Simulation summary

When the aqueous cleavage of the Si-N bond of Si(NHSiH3)3-NH2 (a cluster model of silicon nitride) by water (helped by H2PO4⁻) (3 further explicit waters, etchant at 1 mol/L, an alternative to the lowest path found, associative path) is calculated with ωB97M-V/SMD//B3LYP-D4 (remark: this method missed its lab check; ωB97M-V's Si-N barriers are far below those from measured etch rates), the Gibbs energy barrier at 25 °C (largest rise from the reactants or any minimum reached first) is 67.4 kJ/mol.